Computed values

Q: What does PBE+D3(BJ) give for Mg2Zn3O5 (space group Imm2) (-1% uniaxial strain along [100])?
A: The electron effective mass is 0.25 mₑ.

Task: estimate the DFT (LDA) result for AgTaO3 (space group R-3c) (+1.5% uniaxial strain along [0001]).
Answer: electron effective mass 0.45 mₑ

Task: estimate the PW91 result for orthorhombic TaSbO5 (space group Amm2, orthorhombic).
Answer: electron effective mass 0.48 mₑ

Task: estimate the r2SCAN+SOC result for tetragonal MgSn2ZnO4 (space group P4/nmm, tetragonal) (at a pressure of 4 GPa).
Answer: electron effective mass 0.54 mₑ

Q: What does PBE+D3(BJ) give for hexagonal AlB2N3 (space group P6_3/mmc, hexagonal) (at a pressure of 3 GPa)?
A: The electron effective mass is 0.55 mₑ.

Task: estimate the PBE+D3(BJ) result for BiIn2GaSe6 (space group R3).
Answer: electron effective mass 0.24 mₑ

Q: What does r2SCAN+rVV10 give for orthorhombic chromic anhydride (space group Ama2, orthorhombic) (-2.4% (001) biaxial strain) (remark: doubtful: the k-points may have missed a band edge, or a crossing of bands)?
A: The electron effective mass is 5.12 mₑ.

When unstrained AlSb (F-43m) is measured, the electron mass is 0.3 m_e (mean value).
Task: estimate the MS2 result for wurtzite aluminium antimonide (ε_biax = +2.25% in the (0001) plane, all other strains zero).
Answer: electron effective mass 0.16 mₑ